- Ge2ZrTiO6 in Amm2: MACE-MPA-0 (machine-learned potential) atomic volume 13.8 Å³/atom
- trigonal CdS2Zn in No. 156, (11-20) biaxial strain, ε = -3%: PET-OMAD-S (machine-learned potential) total energy per atom referenced to zero strain 12.27 meV atom⁻¹, mean biaxial stress (tension positive) -2.849 GPa
- rhombohedral AlGaO3 in No. 148, R-3 ordered phase, 62% dissimilar pairs: PBEsol density 5.248 g/cc, mean nearest-neighbour distance 1.898 angstrom, a-axis length 4.892 angstrom, lattice constant c 26.51 angstrom
- 4H-zinc monosulfide in No. 186, input structure in space group P63mc: MACE-MPA-0 (machine-learned potential) shear modulus (VRH average) 30.82 GPa, Hill-averaged Young's modulus 80.56 GPa, structural energy difference relative to the R3m form -0.93 meV atom⁻¹; vs measured: ZnS (phase not stated): Young's modulus = 75 GPa (single crystal); ZnS (sphalerite, F-43m): shear modulus = 31.5 GPa (298 K, isotropic average)
- hexagonal strontium titanium trioxide in No. 194: PET-OMat-S (machine-learned potential) lowest zone-centre optic mode frequency (negative when imaginary) -99.57 1/cm
- HfSe8Sn2Zr, 2D sheet, uniaxial strain of +2.4% in the sheet plane, transverse to the shortest primitive vector: vdW-DF2 (remark: doubtful) electron work function 6.07 eV
- trigonal dipraseodymium trioxide in No. 164, +1% axial strain in the [0001] direction: WC magnetization M 0.80 μB per atom
- monoclinic AsNb2O10Sb in No. 6: BLYP calculated E_gap 0.00 eV
- monoclinic Co4Fe in No. 12, +1% axial strain in the [100] direction: PBEsol a-axis length 8.223 angstrom, unit-cell parameter b 2.465 angstrom, lattice constant c 6.035 angstrom, density 9.125 g/cc, mean nearest-neighbour distance 2.432 angstrom, minimum first-shell distance around Fe 2.460 angstrom
- rhombohedral Cl3I3K2Se in No. 160, external pressure of 2 GPa: PET-OMAD-S (machine-learned potential) atomic volume 29.8 Å³/atom
- monoclinic HfO2 in P21/c, -1% uniaxial strain along [010]: PBE total energy per atom referenced to zero strain 0.975 meV atom⁻¹, applied uniaxial stress (σ > 0 for tension) -2.502 GPa
- monoclinic AgNbP2Se6 in No. 5: PBE+D3(BJ) avg. NN distance at the Nb site (6 neighbors) 2.612 angstrom
- trigonal Ag2AsIPb in No. 156: SCAN atomic volume 27.6 Å³/atom
- hexagonal BiCd2 in No. 194: r²SCAN (remark: doubtful: it includes the strain energy of another functional's geometry) structural energy difference relative to the P6/mmm form -23.54 meV atom⁻¹
- GeSi6 in R3m: CHGNet 0.3.0 (machine-learned potential) atomic volume 20.9 Å³/atom
- wurtzite GaSb in P63mc: LDA lowest zone-centre optic mode frequency (negative when imaginary) 35.94 1/cm